{"compound": "a-Al4Ca", "system": "melt-quench model", "method": "GGA-PBEsol", "remark": "a learned potential made the glass", "shortest d(Ca–Ca) [angstrom]": 3.20, "minimum Ca–Al nearest-neighbour separation [angstrom]": 2.90, "shortest d(Al–Al) [angstrom]": 2.52}
{"compound": "a-CaSi", "system": "melt-quench model", "method": "GGA-PBEsol", "remark": "a learned potential made the glass", "shortest d(Ca–Ca) [angstrom]": 3.16, "minimum Ca–Si nearest-neighbour separation [angstrom]": 2.76, "shortest d(Si–Si) [angstrom]": 2.28}
{"compound": "a-Al2Ca", "system": "melt-quench model", "method": "GGA-PBEsol", "remark": "a learned potential made the glass", "shortest d(Ca–Ca) [angstrom]": 3.27, "minimum Ca–Al nearest-neighbour separation [angstrom]": 2.82, "shortest d(Al–Al) [angstrom]": 2.53}
{"compound": "CaSi2", "space_group": "R-3m", "system": "random distribution of silicon vacancies, Si-site fraction 9%, overall site fraction 6.1/100", "method": "GGA-PBEsol", "minimum interatomic distance r_min for Ca-Ca pairs [angstrom]": 3.59, "d_min(Ca–Si) [angstrom]": 2.85, "minimum interatomic distance r_min for Si-Si pairs [angstrom]": 2.31}